Calculated properties

Calculations on neutral interstitial lithium (Liᵢ) in triclinic Li₂TlMnBr₆ (P1̄, No. 2) (30-atom cell) with PBEsol+DMFT yield a largest lasting moment of a d shell in the paramagnet of 4.824 μB and a largest instantaneous moment of a d shell of 4.841 μB.
With PBEsol+DMFT, we obtain for a neutral copper monovacancy (VCu) in cubic TaNi₄Cu (F4̄3m, No. 216) (24-atom cell) a largest lasting moment of a d shell in the paramagnet of 0.077 μB and a largest instantaneous moment of a d shell of 1.026 μB.
With PBEsol+DMFT, we obtain for trigonal Rh₂CoAl (P3m1, No. 156) a largest lasting moment of a d shell in the paramagnet of 0.548 μB, a largest instantaneous moment of a d shell of 1.548 μB and a mass enhancement of the quasiparticles of 1.588.
With PBEsol+DMFT, we obtain for orthorhombic lead palladium oxide (Imma, No. 74) a largest lasting moment of a d shell in the paramagnet of 0.000 μB and a largest instantaneous moment of a d shell of 0.873 μB.
Calculations on the (010) surface of CoMnS3 (P21/m) (9.8 Å film) with PBEsol+DMFT yield a largest lasting moment of a d shell in the paramagnet of 2.101 μB and a largest instantaneous moment of a d shell of 2.660 μB.
Calculations on the monoclinic CoCrP₂ (010) surface (P2₁/m, No. 11) (6.1 Å film) with PBEsol+DMFT yield a largest lasting moment of a d shell in the paramagnet of 1.634 μB and a largest instantaneous moment of a d shell of 2.498 μB.
Calculations on the tetragonal Heusler FeRh₂Sn (100) surface (4.1 Å film) with PBEsol+DMFT yield a largest lasting moment of a d shell in the paramagnet of 2.939 μB and a largest instantaneous moment of a d shell of 3.060 μB.
With PBEsol+DMFT, we obtain for a bismuth dopant on a niobium site (BiNb) (site 1 of 2) in trigonal ordered NbW₀.₅Mo₀.₅Se₄ (P3m1, No. 156) (1 in 8) a largest lasting moment of a d shell in the paramagnet of 0.258 μB and a largest instantaneous moment of a d shell of 1.774 μB.
With PBEsol+DMFT, we obtain for a (001) film of RuIr3Co (about 10 Å thick (on the ordered crystal's own axes)) a largest lasting moment of a d shell in the paramagnet of 0.539 μB, a largest instantaneous moment of a d shell of 1.637 μB and a mass enhancement of the quasiparticles of 1.387.
Calculations on a (100) film of Ir₃Co (about 8 Å thick, with Rh for the outermost Co) with PBEsol+DMFT yield a largest lasting moment of a d shell in the paramagnet of 0.526 μB, a largest instantaneous moment of a d shell of 1.564 μB and a mass enhancement of the quasiparticles of 1.181.
Calculations on a neutral O vacancy (6-fold site) in Ba3Y2MoO9 (P-3m1) (30-atom cell) with PBEsol+DMFT yield a largest lasting moment of a d shell in the paramagnet of 0.791 μB and a largest instantaneous moment of a d shell of 1.625 μB.
Calculations on Ti3Co3Pt2Al2 (C2/m) with PBEsol+DMFT yield a largest lasting moment of a d shell in the paramagnet of 0.919 μB, a largest instantaneous moment of a d shell of 1.597 μB and a mass enhancement of the quasiparticles of 1.954.
Calculations on a (100) film of Lu2Ni2In (about 7 Å thick, with La for the outermost Lu) with PBEsol+DMFT yield a largest lasting moment of a d shell in the paramagnet of 0.039 μB, a largest instantaneous moment of a d shell of 1.013 μB and a mass enhancement of the quasiparticles of 1.099.
With PBEsol+DMFT, we obtain for the orthorhombic FePd₃Cu (001) surface (Cmcm, No. 63) (5.8 Å film) a largest lasting moment of a d shell in the paramagnet of 3.009 μB and a largest instantaneous moment of a d shell of 3.092 μB.
Calculations on the cubic NiBiSe (001) surface (P2₁3, No. 198) (9.2 Å film) with PBEsol+DMFT yield a largest lasting moment of a d shell in the paramagnet of 0.278 μB, a largest instantaneous moment of a d shell of 1.022 μB and a mass enhancement of the quasiparticles of 1.471.
With PBEsol+DMFT, we obtain for the trigonal Cs₂SrMnBr₆ (101̄0) surface (P3̄m1, No. 164) (20.0 Å film) a largest lasting moment of a d shell in the paramagnet of 4.877 μB and a largest instantaneous moment of a d shell of 4.889 μB.
With PBEsol+DMFT, we obtain for a sodium dopant on a silicon site (NaSi) in CsCl-type ruthenium monosilicide (1 in 16) a largest lasting moment of a d shell in the paramagnet of 0.064 μB and a largest instantaneous moment of a d shell of 1.395 μB.
Calculations on orthorhombic FeRu₂Sn₃ (Imma, No. 74) with PBEsol+DMFT yield a largest lasting moment of a d shell in the paramagnet of 2.527 μB and a largest instantaneous moment of a d shell of 2.723 μB.
Calculations on an oxygen dopant on a carbon site (OC) (site 4 of 6) in trigonal Ti₂Ta₂AlC₃ (P3m1, No. 156) (4.17% O) with PBEsol+DMFT yield a largest lasting moment of a d shell in the paramagnet of 0.084 μB and a largest instantaneous moment of a d shell of 1.553 μB.
With PBEsol+DMFT, we obtain for LaCoGeN (P4/nmm) a largest lasting moment of a d shell in the paramagnet of 0.177 μB, a largest instantaneous moment of a d shell of 1.400 μB and a mass enhancement of the quasiparticles of 1.290.
With PBEsol+DMFT, we obtain for hexagonal LuFe₂ (P6₃/mmc, No. 194) a largest lasting moment of a d shell in the paramagnet of 1.008 μB and a largest instantaneous moment of a d shell of 2.032 μB.
Calculations on a titanium dopant on a germanium site (TiGe) in trigonal GeBi₄Te₇ (P3̄m1, No. 164) (1 in 4) with PBEsol+DMFT yield a largest lasting moment of a d shell in the paramagnet of 2.048 μB and a largest instantaneous moment of a d shell of 2.331 μB.
Calculations on tetragonal Fe₄CoSb₄ (I4/m, No. 87) with PBEsol+DMFT yield a largest lasting moment of a d shell in the paramagnet of 1.110 μB, a largest instantaneous moment of a d shell of 2.027 μB and a mass enhancement of the quasiparticles of 2.342.
With PBEsol+DMFT, we obtain for monoclinic CoTeBr (Cm, No. 8) a largest lasting moment of a d shell in the paramagnet of 0.038 μB and a largest instantaneous moment of a d shell of 1.361 μB.
Calculations on TiCuAgF8 (P3m1) with PBEsol+DMFT yield a largest lasting moment of a d shell in the paramagnet of 0.983 μB, a largest instantaneous moment of a d shell of 0.994 μB and a mass enhancement of the quasiparticles of 1.000.
With PBEsol+DMFT, we obtain for a neutral F vacancy (4-fold site) in FeAg3F7 (Cmmm) (33-atom cell) (remark: not the ground state) a largest lasting moment of a d shell in the paramagnet of 4.825 μB and a largest instantaneous moment of a d shell of 4.841 μB.
With PBEsol+DMFT, we obtain for a gold dopant on a platinum site (AuPt) in tetragonal TiCo₂Pt (P4/mmm, No. 123) (12.5% Au) a largest lasting moment of a d shell in the paramagnet of 0.434 μB and a largest instantaneous moment of a d shell of 1.598 μB.
Calculations on the O′3-type Na₃SbCo₂O₆ (010) surface (9.1 Å film) with PBEsol+DMFT yield a largest lasting moment of a d shell in the paramagnet of 2.881 μB and a largest instantaneous moment of a d shell of 2.902 μB.
Calculations on a niobium dopant on an aluminum site (NbAl) in A15 Mo₃Al (12.5% Nb) with PBEsol+DMFT yield a largest lasting moment of a d shell in the paramagnet of 0.079 μB and a largest instantaneous moment of a d shell of 1.758 μB.
Calculations on cubic MnCo₂Al (Fm3̄m, No. 225) with PBEsol+DMFT yield a largest lasting moment of a d shell in the paramagnet of 3.235 μB and a largest instantaneous moment of a d shell of 3.459 μB.
With PBEsol+DMFT, we obtain for the cubic Mn₂IrSi (110) surface (F4̄3m, No. 216) (8.1 Å film) a largest lasting moment of a d shell in the paramagnet of 3.630 μB and a largest instantaneous moment of a d shell of 3.776 μB.
Calculations on the monoclinic Mn₂Pd₆Ag (100) surface (C2/m, No. 12) (8.2 Å film) with PBEsol+DMFT (remark: not the ground state) yield a largest lasting moment of a d shell in the paramagnet of 4.272 μB and a largest instantaneous moment of a d shell of 4.327 μB.